With rev-vdW-DF2//r²SCAN+rVV10, we obtain for the reaction NH3(g) → N(surface) + 3/2 H2(g) on N/Al(111) with 14.5 N atoms nm⁻² adsorbed on the originally clean surface (0.83 nm² surface cell) (remark: r2SCAN+rVV10 missed its lab check; a rebuilt layer, which a real surface needn't reach) a mean reaction energy (from zero up to this coverage) of -1.20 eV.

Calculations on the reaction O(g) → O(surface) on diamond(100) slab with O surface coverage of 7.9 atoms per square nanometre, built from the bare (2×1) surface with symmetric dimers (1.01 nm² surface cell) with rev-vdW-DF2//r²SCAN+rVV10 (remark: r2SCAN+rVV10 missed its lab check on metals; a rebuilt layer, which a real surface needn't reach; r2SCAN+rVV10's magnetism here may be an artefact) yield a mean reaction energy (from zero up to this coverage) of -5.90 eV.

Calculations on the reaction 1/2 F2(g) → F(surface) on F/AlN(10-10) with 2.2 F atoms nm⁻² adsorbed on the originally clean surface (0.93 nm² surface cell) with HSE06//r²SCAN+rVV10 (remark: not checked against measurements) yield a mean reaction energy (from zero up to this coverage) of -3.86 eV.

Calculations on the reaction H(surface) + HCl(g) → Cl(surface) + H2(g) on mixed H/Cl-terminated Si(110), made from the one-H-per-top-Si-atom surface by replacing 0.8 H per nm² with Cl (1.25 nm² surface cell) with HSE06//r²SCAN+rVV10 (remark: r2SCAN+rVV10 missed its lab check on metals) yield a mean reaction energy (from zero up to this coverage) of -0.61 eV.

With HSE06//r²SCAN+rVV10, we obtain for the reaction NH2(surface) + 1/2 Cl2(g) → Cl(surface) + 1/2 N2(g) + H2(g) on rearranged form of α-cristobalite SiO2(101) with NH2, after replacing 0.6 NH2 per nm² by Cl (1.63 nm² surface cell) (remark: not checked against measurements; the surface is metastable, as it has a lower form) a mean reaction energy (from zero up to this coverage) of -0.13 eV.

Calculations on the reaction 1/2 Cl2(g) → Cl(surface) on Cl/Cu(111) with 4.6 Cl atoms nm⁻² adsorbed on the originally clean surface (0.66 nm² surface cell) with r²SCAN+rVV10 (remark: this method missed its lab check) yield a mean reaction energy (from zero up to this coverage) of -2.33 eV and a mean reaction energy (from 1.5 per nm² up to this coverage) of -2.35 eV.

With r²SCAN+rVV10, we obtain for the reaction Cl(g) → Cl(surface) on rearranged form of bare C54-TiSi2(001), after adsorbing 5.1 Cl per nm² (1.57 nm² surface cell) (remark: not checked against measurements; a rebuilt layer, which a real surface needn't reach) a mean reaction energy (from zero up to this coverage) of -4.10 eV.

With rev-vdW-DF2//r²SCAN+rVV10, we obtain for the reaction 1/2 S2(g) → S(surface) on S/Mo(110) with 14.3 S atoms nm⁻² adsorbed on the originally clean surface (0.84 nm² surface cell) (remark: r2SCAN+rVV10 missed its lab check; a rebuilt layer, which a real surface needn't reach) a mean reaction energy (from zero up to this coverage) of -2.59 eV and a mean reaction energy (from 10.7 per nm² up to this coverage) of -1.05 eV.

With HSE06//r²SCAN+rVV10, we obtain for the reaction O(surface) + 2 HF(g) → 2 F(surface) + H2O(g) on initially pristine α-MoO<sub>3</sub>(010) after substitution of 2 F for each of 1.5 O atoms per nm² (1.29 nm² surface cell) (remark: not checked against measurements; the slab may be too thin) a mean reaction energy (from zero up to this coverage) of -0.05 eV and a mean reaction energy (from 0.8 per nm² up to this coverage) of -0.37 eV.

With rev-vdW-DF2//r²SCAN+rVV10, we obtain for the reaction OH(surface) + 1/2 Cl2(g) → Cl(surface) + 1/2 O2(g) + 1/2 H2(g) on hydroxylated (111) face of MgO with chlorine in place of 6.6 of the original 13.1 bridge-bonded OH groups per square nanometer (0.92 nm² surface cell) (remark: not checked against measurements) a mean reaction energy (from zero up to this coverage) of 1.75 eV.

Calculations on the reaction O(surface) + Cl2(g) → 2 Cl(surface) + 1/2 O2(g) on TiO<sub>2</sub>(110) (rutile, initially clean) following 1:2 O-to-Cl exchange of 0.9 O/nm² (1.15 nm² surface cell) with RPBE//r²SCAN+rVV10 (remark: not checked against measurements; a rebuilt layer, which a real surface needn't reach; sensitive to the slab's thickness) yield a mean reaction energy (from zero up to this coverage) of -0.03 eV.

Calculations on the reaction O(surface) + Br2(g) → 2 Br(surface) + 1/2 O2(g) on reorganized form of the bare monoclinic HfO<sub>2</sub> (001) facet after removal of 0.9 O/nm² and addition of 2 Br in place of each (1.05 nm² surface cell) with rev-vdW-DF2//r²SCAN+rVV10 (remark: not checked against measurements) yield a mean reaction energy (from zero up to this coverage) of -1.20 eV.

Calculations on the reaction HF(g) → HF(surface, split or whole) on HF/wz-ZnO(10-10) adsorption system (8.9 molecules nm⁻², initially bare surface) (1.34 nm² surface cell) with r²SCAN+rVV10 (remark: not checked against measurements; a rebuilt layer, which a real surface needn't reach) yield a mean reaction energy (from zero up to this coverage) of -1.44 eV and a mean reaction energy (from 6.0 per nm² up to this coverage) of -1.15 eV.

Calculations on the reaction N(surface) + 3/2 Cl2(g) → 3 Cl(surface) + 1/2 N2(g) on initially bare β-Si<sub>3</sub>N<sub>4</sub>(10-10) surface after substitution of 3 Cl for each of 1.5 N atoms per nm² (1.32 nm² surface cell) with r²SCAN+rVV10 (remark: not checked against measurements; a rebuilt layer, which a real surface needn't reach) yield a mean reaction energy (from zero up to this coverage) of -7.68 eV.

With r²SCAN+rVV10, we obtain for the reaction HCl(g) → HCl(surface, split or whole) on clean (10-10) surface of GaN following HCl adsorption to a coverage of 2.0 molecules/nm² (0.99 nm² surface cell) (remark: not checked against measurements) a mean reaction energy (from zero up to this coverage) of -3.35 eV and a mean reaction energy (from 1.0 per nm² up to this coverage) of -3.54 eV.

With RPBE//r²SCAN+rVV10, we obtain for the reaction H2S(g) → S(surface) + H2(g) on S/Ni(100) with 12.5 S atoms nm⁻² adsorbed on the originally clean surface (0.96 nm² surface cell) (remark: r2SCAN+rVV10 missed its lab check; a rebuilt layer, which a real surface needn't reach; its electronic state is in doubt; this coverage is unstable against its neighbours, or a lower structure was missed) a mean reaction energy (from zero up to this coverage) of -1.05 eV.

With rev-vdW-DF2//r²SCAN+rVV10, we obtain for the reaction 1/2 O2(g) → O(surface) on O/Rh(100) with 20.9 O atoms nm⁻² adsorbed on the originally clean surface (1.15 nm² surface cell) (remark: r2SCAN+rVV10 missed its lab check; a rebuilt layer, which a real surface needn't reach; its electronic state is in doubt; r2SCAN+rVV10's magnetism here may be an artefact; this coverage is unstable against its neighbours, or a lower structure was missed) a mean reaction energy (from zero up to this coverage) of -1.43 eV and a mean reaction energy (from 13.9 per nm² up to this coverage) of -0.93 eV.

With rev-vdW-DF2//r²SCAN+rVV10, we obtain for the reaction H2O(g) → O(surface) + H2(g) on initially bare Ge(100), with buckled dimers (p(2×2)), after adsorbing 1.6 O per nm² (1.28 nm² cell) (remark: r2SCAN+rVV10 missed its lab check on metals; a rebuilt layer, which a real surface needn't reach) a mean reaction energy (from zero up to this coverage) of -0.02 eV.

Calculations on the reaction O(surface) + F2(g) → 2 F(surface) + 1/2 O2(g) on fluorinated bixbyite In<sub>2</sub>O<sub>3</sub>(111), 3.4 bridging F nm⁻², after 3.4 O nm⁻² were each replaced by 2 F (1.78 nm² surface cell) with HSE06//r²SCAN+rVV10 (remark: not checked against measurements; a rebuilt layer, which a real surface needn't reach) yield a mean reaction energy (from zero up to this coverage) of -4.35 eV.

Calculations on the reaction HCl(g) → Cl(surface) + 1/2 H2(g) on TiN(111), with a full layer of O in the places of the next N, after adsorbing 12.9 Cl per nm² (0.93 nm² cell) with rev-vdW-DF2//r²SCAN+rVV10 (remark: not checked against measurements; a rebuilt layer, which a real surface needn't reach) yield a mean reaction energy (from zero up to this coverage) of -0.31 eV.

With HSE06//r²SCAN+rVV10, we obtain for the reaction O(surface) + F2(g) → 2 F(surface) + 1/2 O2(g) on restructured clean β-Ga<sub>2</sub>O<sub>3</sub>(010) after O-to-F exchange of 10.2 O nm⁻² at 2 F per O removed (1.37 nm² surface cell) (remark: not checked against measurements; a rebuilt layer, which a real surface needn't reach) a mean reaction energy (from zero up to this coverage) of -4.63 eV.

Calculations on the reaction F(g) → F(surface) on initially bare Si0.5Ge0.5(100), with buckled dimers (p(2×2)), after adsorbing 1.6 F per nm² (1.23 nm² surface cell) with HSE06//r²SCAN+rVV10 (remark: r2SCAN+rVV10 missed its lab check on metals; one random arrangement of the alloy) yield a mean reaction energy (from zero up to this coverage) of -5.28 eV.

Calculations on the reaction S(surface) + H2O(g) → O(surface) + H2S(g) on O-substituted monolayer MoS<sub>2</sub> with 0.7 S atoms per nm² replaced (1.40 nm² surface cell) with HSE06//r²SCAN+rVV10 (remark: not checked against measurements) yield a mean reaction energy (from zero up to this coverage) of 1.39 eV.

Calculations on the reaction 1/2 H2(g) → H(surface) on H/Ir(111) with 1.3 H atoms nm⁻² adsorbed on the originally clean surface (0.76 nm² surface cell) with RPBE//r²SCAN+rVV10 (remark: r2SCAN+rVV10 missed its lab check) yield a mean reaction energy (from zero up to this coverage) of -0.36 eV.

With r²SCAN+rVV10, we obtain for the reaction H2O(g) → O(surface) + H2(g) on O/W(110) with 10.6 O atoms nm⁻² adsorbed on the originally clean surface (0.85 nm² surface cell) (remark: this method missed its lab check) a mean reaction energy (from zero up to this coverage) of -1.91 eV.

With r²SCAN+rVV10, we obtain for the reaction O(surface) + F2(g) → 2 F(surface) + 1/2 O2(g) on initially bare amorphous Al<sub>2</sub>O<sub>3</sub> slab with 2.7 O/nm² removed and 2 F added in place of each (1.11 nm² surface cell) (remark: not checked against measurements; a rebuilt layer, which a real surface needn't reach; one patch of a glass that a learned potential made; the slab may be too thin) a mean reaction energy (from zero up to this coverage) of -5.70 eV.

With RPBE//r²SCAN+rVV10, we obtain for the reaction 1/2 Br2(g) → Br(surface) on Br/Au(100) with 11.9 Br atoms nm⁻² adsorbed on the originally clean surface (1.34 nm² surface cell) (remark: r2SCAN+rVV10 missed its lab check; a rebuilt layer, which a real surface needn't reach) a mean reaction energy (from zero up to this coverage) of -0.38 eV and a mean reaction energy (from 8.9 per nm² up to this coverage) of -0.13 eV.

Calculations on the reaction N(g) → N(surface) on N/Ru(0001) with 4.0 N atoms nm⁻² adsorbed on the originally clean surface (0.76 nm² surface cell) with rev-vdW-DF2//r²SCAN+rVV10 (remark: r2SCAN+rVV10 missed its lab check) yield a mean reaction energy (from zero up to this coverage) of -6.26 eV.

With RPBE//r²SCAN+rVV10, we obtain for the reaction OH(surface) + 1/2 F2(g) → F(surface) + 1/2 O2(g) + 1/2 H2(g) on rearranged variant of OH/a-InGaZnO<sub>4</sub> after 0.9 F-for-OH substitutions per nm² (1.16 nm² surface cell) (remark: not checked against measurements; one patch of a glass that a learned potential made) a mean reaction energy (from zero up to this coverage) of -0.82 eV.